DFT results

Task: estimate the GFN1-xTB (tight binding) result for GaAlP$_2$ [Cm].
Answer: energy relative to the Cm order with 44% unlike pairs -4.580 meV/atom

Task: estimate the PBEsol result for AlGaAs2 [Cm] (Cm order with 56% unlike pairs).
Answer: energy relative to the Cm order with 44% unlike pairs 0.525 meV/atom

Q: What does LDA give for SnSi$_2$Ge$_3$ [Cm] (ordering with Cm symmetry, 50% of pairs unlike)?
A: The energy relative to the Cm order with 44% unlike pairs is -11.85 meV/atom.

Task: estimate the PBE result for Al2AsSb [Cm] (Cm order with 50% unlike pairs) (remark: doubtful: it includes the strain energy of another functional's geometry).
Answer: energy relative to the Cm order with 44% unlike pairs 3.723 meV/atom